Task: estimate the r2SCAN result for Re_Al in niobium trialuminide (space group I4/mmm, no. 139) (most stable of the symmetry-inequivalent sites).
Answer: Bader charge of Re -3.40 e, magnetic moment of Re 0 μB, relaxation volume 2.7 Å³, shortest Re-Nb distance 2.68 Å and shortest Re-Al distance 2.69 Å

Q: What does HSE06//r2SCAN+rVV10 give for the rearranged β-Si₃N₄(0001) surface, initially clean, in which 3 O take the place of 2 N at 1.3 locations per nm² (simulation cell with a 1.50 nm² cross-section parallel to the surface) (remark: a rebuilt layer, which a real surface needn't reach)?
A: The shift of the vacuum level from the unmodified surface (against the potential deep in the slab) is 0.28 eV.